Computed values

Compound & System & Functional & Remark & Result \\
\hline
zinc blende AlN with Ca on 16.7% of the cation sites and Ge on 16.7% of the cation sites & stress-free, one quasi-random Al32Ca8Ge8N48 cell & r2SCAN+rVV10 & - & Al effective coordination number 3.9; d_mean(Al), bond length 1.900 Å; Ge effective coordination number 3.9; d_mean(Ge), bond length 1.888 Å; Ca effective coordination number 4.0; d_mean(Ca), bond length 2.243 Å \\
polar orthorhombic (Pca21) HfO2 with Al on 12.5% of the cation sites and compensating vacancies on 3.12% of the O sites & clamped to the polar phase's (001) plane at +2% biaxial strain, in its own lowest orientation, one quasi-random Hf28Al4O62 cell & r2SCAN+rVV10 & the best-oriented polar phase is strongly distorted & Al effective coordination number 5.0; d_mean(Al), bond length 1.885 Å; Hf effective coordination number 6.1; d_mean(Hf), bond length 2.109 Å; O effective coordination number 3.0; d_mean(O), bond length 2.075 Å \\
antipolar orthorhombic (Pbca) Hf0.5Zr0.5O2 with Al on 9.38% of the cation sites and V on 9.38% of the cation sites & stress-free, one quasi-random Hf13Zr13Al3V3O64 cell & r2SCAN+rVV10 & - & Al effective coordination number 5.1; d_mean(Al), bond length 1.915 Å; Hf effective coordination number 6.6; d_mean(Hf), bond length 2.122 Å; Zr effective coordination number 6.7; d_mean(Zr), bond length 2.139 Å \\
polar orthorhombic (Pca21) ZrO2 with Al on 12.5% of the cation sites and compensating vacancies on 3.12% of the O sites & (111) film at +2% biaxial strain, one quasi-random Zr28Al4O62 cell & r2SCAN+rVV10 & the polar phase is strongly distorted & Al effective coordination number 5.0; d_mean(Al), bond length 1.884 Å; Zr effective coordination number 6.3; d_mean(Zr), bond length 2.135 Å; O effective coordination number 3.1; d_mean(O), bond length 2.093 Å \\
layered hexagonal (held flat) AlN with Ca on 8.33% of the cation sites and Sn on 8.33% of the cation sites & stress-free, one quasi-random Al40Ca4Sn4N48 cell & r2SCAN+rVV10 & - & Al effective coordination number 4.4; d_mean(Al), bond length 1.958 Å; Ca effective coordination number 4.9; d_mean(Ca), bond length 2.223 Å; Sn effective coordination number 4.8; d_mean(Sn), bond length 2.086 Å \\
layered hexagonal (held flat) AlN with Ca on 16.7% of the cation sites and Zr on 16.7% of the cation sites & clamped to the wurtzite phase's (0001) plane at -2% biaxial strain, one quasi-random Al32Ca8Zr8N48 cell & r2SCAN+rVV10 & - & Al effective coordination number 3.4; d_mean(Al), bond length 1.824 Å; Ca effective coordination number 4.2; d_mean(Ca), bond length 2.207 Å; Zr effective coordination number 4.0; d_mean(Zr), bond length 2.045 Å \\
AlN in the NaCl (B1) structure containing 8.33% indium and 8.33% yttrium on the metal sites & 0 GPa, Al₄₀In₄Y₄N₄₈ quasirandom supercell, single configuration & r2SCAN+rVV10 & - & Al effective coordination number 5.7; d_mean(Al), bond length 2.053 Å; Y effective coordination number 5.9; d_mean(Y), bond length 2.248 Å; In effective coordination number 5.8; d_mean(In), bond length 2.195 Å \\
B3-type AlN with cation-site occupancies of 8.33% Sr and 8.33% Hf & 0 GPa, Al₄₀Sr₄Hf₄N₄₈ quasirandom supercell, single configuration & r2SCAN+rVV10 & - & Al effective coordination number 4.0; d_mean(Al), bond length 1.906 Å; Hf effective coordination number 4.0; d_mean(Hf), bond length 2.052 Å; Sr effective coordination number 4.0; d_mean(Sr), bond length 2.385 Å \\
(Al, Y)-codoped HfO₂ in the antipolar Pbca structure (3.12% and 3.12% cation substitution, respectively, with compensating vacancies at 1.56% of O sites) & 0 GPa, Hf₃₀AlYO₆₃ quasirandom supercell, single configuration & r2SCAN+rVV10 & - & Al effective coordination number 4.9; d_mean(Al), bond length 1.900 Å; Hf effective coordination number 6.7; d_mean(Hf), bond length 2.129 Å; Y effective coordination number 6.9; d_mean(Y), bond length 2.270 Å \\
Al₀.₇₅Sc₀.₂₅N:Si with compensating cation vacancies, layered hexagonal with the layers fixed flat, cation-site fractions 6.25% Si and 2.08% vacant & epitaxially strained to the (0001) plane of the wurtzite phase at +3% biaxial strain, single Al₃₂Sc₁₂Si₃N₄₈ SQS & r2SCAN+rVV10 & - & Al effective coordination number 4.1; d_mean(Al), bond length 1.920 Å; Sc effective coordination number 4.7; d_mean(Sc), bond length 2.077 Å; Si effective coordination number 3.5; d_mean(Si), bond length 1.760 Å \\
B3-type Al₀.₇₅Sc₀.₂₅N with cation-site occupancies of 2.08% Zn and 2.08% Zr & 0 GPa, Al₃₄Sc₁₂ZrZnN₄₈ quasirandom supercell, single configuration & r2SCAN+rVV10 & - & Al effective coordination number 4.0; d_mean(Al), bond length 1.907 Å; Sc effective coordination number 4.0; d_mean(Sc), bond length 2.067 Å; Zn effective coordination number 4.0; d_mean(Zn), bond length 2.036 Å \\
layered hexagonal AlN co-doped with 16.7 cat% Ca and 16.7 cat% Ti, held flat & epitaxially strained to the (0001) plane of the wurtzite phase at +1% biaxial strain, single Al₃₂Ca₈Ti₈N₄₈ SQS & r2SCAN+rVV10 & - & Al effective coordination number 3.6; d_mean(Al), bond length 1.874 Å; Ca effective coordination number 4.7; d_mean(Ca), bond length 2.201 Å; Ti effective coordination number 3.9; d_mean(Ti), bond length 1.925 Å \\
Al/Ta co-doped orthorhombic Pbcn HfO₂ with 6.25% Al and 6.25% Ta on the cation sites & lattice-matched to the polar phase's (001) plane under -2% biaxial strain, own minimum-energy orientation, cation disorder from a single Hf₂₈Al₂Ta₂O₆₄ SQS & r2SCAN+rVV10 & - & Al effective coordination number 5.8; d_mean(Al), bond length 1.951 Å; Hf effective coordination number 5.8; d_mean(Hf), bond length 2.076 Å; Ta effective coordination number 5.7; d_mean(Ta), bond length 1.982 Å \\